Computed values

Q: What does ωB97X-D3(BJ) give for the product complex of the gas-phase reaction Hf(CH3CH(CH3)O)4 + SiH3OH → Hf(CH3CH(CH3)O)3(OSiH3) + CH3CH(CH3)OH (singlet; second reactant: a molecular model of a lone silanol, in its smallest model; surface modeled: silica)?
A: The entropy at 298 K and 1 bar relative to the separated reactants is -202.4 J/(mol K) and the total Hirshfeld charge on the first reactant's atoms is 0.16 e.

Task: estimate the ωB97X-D3(BJ) result for the reactant complex of the gas-phase ligand exchange Al(CH3CH(CH3)O)(CH3)2 + BH3 → AlH(CH3CH(CH3)O)(CH3) + BH2CH3 (singlet).
Answer: entropy at 298 K and 1 bar relative to the separated reactants -174.8 J/(mol K), Al-B distance (additional bond between the two reactants) 2.32 Å, Al-B Mayer bond order (additional bond between the two reactants) 0.16, O-B distance (additional bond between the two reactants) 1.55 Å, O-B Mayer bond order (additional bond between the two reactants) 0.65 and total Hirshfeld charge on the first reactant's atoms 0.20 e

Task: estimate the ωB97X-D3(BJ) result for the reactant complex of the gas-phase abstraction AlH(CH3)2 + CH3 → AlH(CH2)(CH3) + CH4 (doublet).
Answer: entropy at 298 K and 1 bar relative to the separated reactants -122.1 J/(mol K), Al-C distance (additional bond between the two reactants) 2.48 Å, Al-C Mayer bond order (additional bond between the two reactants) 0.35, total Hirshfeld charge on the first reactant's atoms -0.18 e and net spin population on the first reactant's atoms 0.18

Q: What does ωB97X-D3(BJ) give for the RuOF3···HF product complex formed by gas-phase abstraction from RuOF4 by atomic hydrogen (doublet)?
A: The entropy at 298 K and 1 bar relative to the separated reactants is -55.9 J/(mol K), the total Hirshfeld charge on the first reactant's atoms is -0.25 e and the net spin population on the first reactant's atoms is 1.00.

Q: What does ωB97X-D3(BJ) give for the reactant complex of the gas-phase ligand exchange Ni(CH2CHCH2)Cp + AlH3 → NiH(CH2CHCH2) + AlH2Cp (singlet)?
A: The entropy at 298 K and 1 bar relative to the separated reactants is -154.1 J/(mol K), the Ni-Al distance (additional bond between the two reactants) is 2.79 Å, the Ni-Al Mayer bond order (additional bond between the two reactants) is 0.16 and the total Hirshfeld charge on the first reactant's atoms is 0.26 e.

Task: estimate the ωB97X-D3(BJ) result for the reactant complex of the gas-phase oxidative addition RhCp + HCl → RhHCpCl (triplet).
Answer: entropy at 298 K and 1 bar relative to the separated reactants -103.9 J/(mol K), total Hirshfeld charge on the first reactant's atoms -0.16 e and net spin population on the first reactant's atoms 1.94

Task: estimate the ωB97X-D3(BJ) result for the prereaction complex for the insertion SiH4(g) + GeH2(g) → GeH3SiH3(g) (singlet).
Answer: entropy at 298 K and 1 bar relative to the separated reactants -114.8 J/(mol K) and total Hirshfeld charge on the first reactant's atoms 0.10 e

Task: estimate the ωB97X-D3(BJ) result for an intermediate of the gas-phase ligand exchange Rh(CH2CHCHCH2)Cp + AlH3 → RhH(CH2CHCHCH2) + AlH2Cp (singlet, with both the old and the new bonds).
Answer: entropy at 298 K and 1 bar relative to the separated reactants -155.4 J/(mol K), Rh-Al distance (additional bond between the two reactants) 2.38 Å, Rh-Al Mayer bond order (additional bond between the two reactants) 0.53, Rh-H distance (additional bond between the two reactants) 1.73 Å, Rh-H Mayer bond order (additional bond between the two reactants) 0.40 and total Hirshfeld charge on the first reactant's atoms 0.03 e

Q: What does ωB97X-D3(BJ) give for the pre-reaction complex for the gas-phase abstraction reaction GeCl2 + SiH3 → GeCl + SiH3Cl (doublet)?
A: The entropy at 298 K and 1 bar relative to the separated reactants is -141.1 J/(mol K), the Ge-Si distance (additional bond between the two reactants) is 2.40 Å, the Ge-Si Mayer bond order (additional bond between the two reactants) is 0.88, the total Hirshfeld charge on the first reactant's atoms is -0.08 e and the net spin population on the first reactant's atoms is 0.81.

Q: What does ωB97X-D3(BJ) give for the reactant complex of the gas-phase protolysis Cu(iPr-amd) + CH3OH → Cu(CH3O) + HiPr-amd (singlet; HiPr-amd: N,N'-diisopropylacetamidine, iPr-amd: N,N'-diisopropylacetamidinate)?
A: The entropy at 298 K and 1 bar relative to the separated reactants is -177.4 J/(mol K) and the total Hirshfeld charge on the first reactant's atoms is 0.06 e.

Q: What does ωB97X-D3(BJ) give for the pre-reaction complex of the gas-phase ligand exchange RhCl(CO)2 + AlH3 → RhH(CO)2 + AlH2Cl (singlet)?
A: The entropy at 298 K and 1 bar relative to the separated reactants is -149.5 J/(mol K), the Rh-Al distance (additional bond between the two reactants) is 2.35 Å, the Rh-Al Mayer bond order (additional bond between the two reactants) is 0.86 and the total Hirshfeld charge on the first reactant's atoms is 0.01 e.

Q: What does ωB97X-D3(BJ) give for the product complex of the gas-phase reaction H2O + Si(OH)3(Si(OH)3) → SiH(OH)3 + Si(OH)4 (singlet; second reactant: a molecular model of an oxygen vacancy, which is an Si-Si bond; surface modeled: silica)?
A: The entropy at 298 K and 1 bar relative to the separated reactants is -150.8 J/(mol K) and the total Hirshfeld charge on the first reactant's atoms is -0.17 e.